Computed values

[ωB97X-D3(BJ)] gaseous Co(PF3)3⁺, triplet, cation of: tris(trifluorophosphine)cobalt: distance between the central Co atom and a coordinating P atom = 2.264 Å, smallest angle subtended at cobalt by two bonded phosphorus atoms = 101 °, maximum P-Co-P angle = 102 °